Calculated properties

Crystal; Symmetry; Case; Functional; Remark; Result
hydroxylated m-HfO2(001) (7.6 μ-OH per nm²); -; "band of the bend of OH bonded to two Hf (the 3rd highest in wavenumber of 4 such; 2 modes per cell) at the reacting site before the step O-H* + (O)2HfCl2* → (O)3HfCl* + HCl (earlier: HfCl4 binds at O-H and loses Cl as HCl, then the grafted group loses Cl as HCl to another O-H; one surface proton had also moved), 1.1 nm² cell"; DFT-PBEsol; such values missed their lab check in r2SCAN+rVV10; intensity-weighted band centre (harmonic) 722 cm^-1
wurtzite BeO; P63mc; Ni migration by the interstitial mechanism, path: the lowest for long-range travel within one plane, charge 0; DFT-PBEsol; not checked against measurements; migration energy barrier 0.42 eV
cubic SrTiO3 (Pm-3m) with H on 4.17% of the O sites (2.1×10²¹ cm⁻³); -; periodic array of neutral dopants, at the undoped r2SCAN lattice, no spin-orbit coupling; HSE06 on r2SCAN geometries; not checked against measurements; "doping-induced shift of the lowest sublevel of the split valence band edge -0.592 eV; Bloch spectral weight of the lowest level of the split VBM 9 %; doping shift ΔEv of the second-lowest-energy component of the split VB edge -0.371 eV; SW of the 2nd-lowest VBM sublevel 7 %; doping shift of the third-lowest level of the split valence-band edge -0.072 eV; spectral weight of the third-lowest level into which the valence band edge splits 38 %"
clean β-Si3N4(10-10) surface; -; "C atom (in C5H7O2; bonded to O and 2 C; one of 2 alike) of reacted acetylacetone (enol) (split into C5H7O2 (on Si) and H (on N)), coverage 0.76 per nm²"; PBEsol ΔSCF on r2SCAN+rVV10 geometries; "its lab check passed, but had no case like this; other products may be lower; less sure, as electrons probably drifted into a level that the hole pulls down"; C 1s BE (vs. E_vac of the adsorbate-free surface, one-point calibration to experiment) 292.23 eV
GaSb:Mg (F-43m, [Mg] = 1.1×10²¹ cm⁻³, 6.25% of the Ga sublattice); -; periodic array of neutral dopants, at the undoped r2SCAN+rVV10 lattice, no spin-orbit coupling; TASK on r2SCAN geometries; not checked against measurements; "VBM shift upon doping, with host-core alignment 0.091 eV; retained spectral weight at the valence band maximum (VBM) 97 %; VBM weight on Mg 0.5 %; CBM shift upon doping, with host-core alignment 0.185 eV; fraction of spectral weight preserved at the conduction band edge 86 %; projection of the CBM state onto Mg 0.2 %"
4H-SiC; -; C_i–H_i, net spin 0 μB at charge +1 and 1 μB at charge 0; r2SCAN + one-dimensional multiphonon theory with HSE06 coupling; "from an extrapolated curve; other routes probably dominate; such values missed their lab check badly, and real capture can be far faster"; direct nonradiative multiphonon electron capture cross section at T = 300 K, initial charge state +1 9.1e-20 cm²
TaB2; P6/mmm; Na on Ta's site; PBEsol on r2SCAN geometries; not checked against measurements; defect formation energy of dissolved Na, chemical potentials fixed by bulk Na and bulk Ta 1.33 eV
Al7BN8; Cm; P on N's site, an ordered alloy, on the 2a site with 1 B + 3 Al neighbours at a mean 1.83 Å; DFT-HSE06; this charge state isn't settled; "P–B nearest-neighbour bond length for charge 0 1.93 angstrom; P displacement from the ideal lattice site, charge state 0 0.03 angstrom; P–B nearest-neighbour bond length for charge -2 1.94 angstrom; P displacement from the ideal lattice site, charge state -2 0.03 angstrom"
amorphous InGaZnO4 (cooled at 3 K/ps); -; "O atom (bonded to 1 In, 1 Ga and 2 Zn; 2.80 Å from the defect) at an O vacancy with one H 2.2 Å away (charge -1; as H on metal; the missing O was bonded to 1 In, 1 Ga and 2 Zn; the metals nearest to the vacant site are Ga at 1.7 Å, Zn at 1.8 Å, Zn at 2.3 Å, In at 2.4 Å and Zn at 2.9 Å)"; DFT-r2SCAN; "such values missed their lab check; a learned potential made the glass; metals trap two of the electrons, and in HSE06 such forms are almost never as stable as charge +1"; "NQCC C_Q for ¹⁷O 2.21 MHz; quadrupolar asymmetry parameter ηQ 0.82"
argutite (GeO2); -; Ta_i, in the lowest form on its migration path; DFT-PBEsol; "a rival form or path lies close; not checked against measurements"; "relaxation volume for q = +3, EF at the VBM 32.6 Å³; relaxation volume in charge state +3 with the Fermi level at the conduction band minimum 57.3 Å³"
HfZrO4; Pc; C on O's site next to Sr on Hf's site, polar orthorhombic phase, Hf and Zr in alternate (001) planes, charge +1, spin 1/2, on the O site with 2 Hf and 2 Zr at a mean 2.19 Å, about C1 symmetry, nucleus: O with 1 C at 1.39 Å, 2 Hf at 2.18 to 2.34 Å and 1 Zr at 2.31 Å, 1.39 Å from the atom with the most spin; PBEsol on HSE06 geometries; this charge is never the stable one; "¹⁷O Fermi contact term -5.27 MHz; electron–nuclear dipolar coupling constant T for ¹⁷O (A∥ = A_iso + 2T) -14.1 MHz; nuclear quadrupole coupling constant of ¹⁷O -6.18 MHz; atomic spin population (Voronoi partitioning) 0.089 electrons"
a shorted capacitor of polar (Pca21) Hf0.5Zr0.5O2 (001) between W(110) electrodes; -; 8 cation planes thick, ordered alloy, bcc W strained to fit the film, abrupt single-domain model, polarization counted from cubic fluorite, with Sr in place of all the outermost cations and 1 O removed for each outermost cation at its top interface, polarized toward the top interface; LDA on r2SCAN+rVV10 geometries; "not checked against measurements; the film became distorted at an interface"; out-of-plane E-field in the film (negative if depolarizing) 3.5 MV/cm
cubic Y2O3; -; N_O–V_Y, charge +1, spin 1/2, on the Y site with 6 O at a mean 2.28 Å, about C1 symmetry, nucleus: Y with 6 O at 2.22 to 2.44 Å and 1 N at 2.94 Å, 2.94 Å from the atom with the most spin; DFT-HSE06; -; "atomic spin population (Voronoi partitioning) 0.006 electrons; p contribution to the site's PAW-sphere spin magnetisation -0.001 electrons; atomic d spin population ρd (PAW sphere) 0.006 electrons; f-electron spin density integrated over the atomic PAW sphere 0.001 electrons"
SiH3/PtSi(011) (b < a < c setting, Si-terminated) with 6.3 Cl/nm² preadsorbed; -; 1.58 nm² cell; rev-vdW-DF2; "this method missed its lab check on clean surfaces; the surface itself rearranges"; "E_f (vs. SiH4(g), H2(g)) -0.28 eV; adsorption energy penalty vs. the clean surface (positive = weaker binding) 0.61 eV"
formation of TaF4 and GeH3F from TaF5 and GeH3 via gas-phase abstraction; -; -; transition-state theory with Eckart tunneling on CCSD(T)//ωB97X-D3(BJ); "not checked against measurements; strong spin-orbit coupling is left out; its basis overbinds saddles with such heavy atoms, so the barrier is probably too low"; "log10(k∞/cm³ molecule⁻¹ s⁻¹) at 100 °C -20.6; log10(k∞/cm³ molecule⁻¹ s⁻¹) at 200 °C -19.1; log10(k∞/cm³ molecule⁻¹ s⁻¹) at 300 °C -18.0; log10(k∞/cm³ molecule⁻¹ s⁻¹) at 400 °C -17.3"
β-ZrF4(100) surface; -; ligand transfer F* + In(CH3)3 → CH3* + InF(CH3)2, which hands CH3 to a top Zr atom (originally bonded to 6 F), 1.54 nm² cell; r2SCAN+rVV10; -; "QTAIM charge of the reacting Zr atom in the transition state 2.78 e; QTAIM charge of the reacting F atom in the transition state -0.72 e; QTAIM charge of the reacting In atom in the transition state 1.39 e; QTAIM charge of the reacting C atom in the transition state -0.52 e"